MGGAC run on Al3NiAuPtZr2Hf (Imm2, #44) finished: calculated band gap = 0.00 eV
HSE06 hybrid DFT run on Zr3Se4 (zirconium selenide) (C2/m, #12) (remark: doubtful: it includes the strain energy of another functional's geometry) finished: formation energy = -1.50 eV per atom
vdW-DF2 run on Co-Pd-Ni compound Co3PdNi2 (P4/mmm, #123), (1 0 1) surface, film thickness 7.3 Å (remark: doubtful: it includes the strain energy of another functional's geometry) finished: surface energy = 1.65 J/m²
PET-OMAD-S (machine-learned potential) run on Ta3Nb2Mo (Cmmm) finished: transverse speed of sound in a polycrystal = 1.586 km/s, elastic Debye temperature = 207.5 K